Calculated properties

At the PET-OMat-S (machine-learned potential) level, the (010) surface of CoPt2Cu4 (Immm) (3.6 Å film) shows a surface formation energy of 1.71 J m-2. At the hybrid DFT (HSE06) level, the (100) Rh2FeGe surface (I4/mmm, No. 139) (4.0 Å film) (remark: doubtful: it includes the strain energy of another functional's geometry) shows a surface formation energy of 1.87 J m-2. At the EAM (force field) level, the (11-20) surface of CoAg (P3m1) (6.7 Å film) shows a surface formation energy of 1.30 J m-2. At the hybrid DFT (HSE06) level, the (100) NbTaHf2Ge2 surface (Immm, No. 71) (5.7 Å film) (remark: doubtful: it includes the strain energy of another functional's geometry) shows a surface formation energy of 2.54 J m-2. According to DFT (r2SCAN), the (001) copper(II) hexafluorozirconate surface (C2/m, No. 12) (12.4 Å film) has a surface formation energy of 0.21 J m-2. At the r2SCAN+rVV10 level, the (001) vanadium tetraphosphide surface (C2/m, No. 12) (4.9 Å film) (remark: doubtful: it includes the strain energy of another functional's geometry) shows a surface formation energy of 1.81 J m-2. According to rev-vdW-DF2, the (010) AuBaSbSe3 surface (P2_1/m, No. 11) (6.1 Å film) (remark: doubtful: it includes the strain energy of another functional's geometry) has a surface formation energy of 0.54 J m-2. At the PET-MAD-S 1.6 (machine-learned potential) level, the (001) AuTiHfN surface (Cmcm, No. 63) (8.6 Å film) shows a surface formation energy of 1.87 J m-2. According to DFT (LDA), the (100) surface of RbAgI2 (I-4m2) (9.0 Å film) (remark: doubtful: it includes the strain energy of another functional's geometry) has a surface formation energy of 0.22 J m-2. According to DFT (r2SCAN), the (100) surface of IrPtNi2Al4 (I4mm) (4.1 Å film) has a surface formation energy of 1.87 J m-2. At the rVV10 level, the (010) surface of ZrRhAs (Pnma) (7.8 Å film) (remark: doubtful: it includes the strain energy of another functional's geometry) shows a surface formation energy of 1.98 J m-2. According to hybrid DFT (HSE06), the (11-20) SnRuMg2 surface (P6_3/mmc, No. 194) (9.1 Å film) (remark: doubtful: it includes the strain energy of another functional's geometry) has a surface formation energy of 1.07 J m-2.